First-principles data

Within r2SCAN+rVV10, one NO molecule in porous OSG (SiCOH) with CH3/Si = 2/3 (Si27C18O45H54 cell) (most favorable site in one cell, center to nearest glass atom 3.07 Å before insertion, shortest contact after insertion 2.78 Å for O–H, no thermal motion) (remark: the glass is a bond-switching model; the search can miss sites where the gas takes an electron or reacts) is found to have an atoms-in-molecules (AIM) net molecular charge of 0.00 e, a proportion of the isolated molecule's spin that remains localised on it of 0.99, a molecular bond length d of 1.164 Å, a largest single-atom displacement of the glass network of 0.10 Å and an energy cost of deforming the glass of 0.00 eV.

One Cl2 molecule in amorphous carbon-doped silicon oxide (SiCOH) with a methyl/Si molar ratio of unity (represented by Si22C22O33H66) (most favorable site in one cell, center to nearest glass atom 1.91 Å before insertion, shortest contact after insertion 2.68 Å for Cl–H, no thermal motion) was studied in r2SCAN+rVV10 (remark: the glass is a bond-switching model; for the intact gas, which may also react with the glass), where its atoms-in-molecules (AIM) net molecular charge equals -0.02 e, its molecular bond length d equals 1.993 Å, its largest single-atom displacement of the glass network equals 1.53 Å and its energy cost of deforming the glass equals 0.09 eV.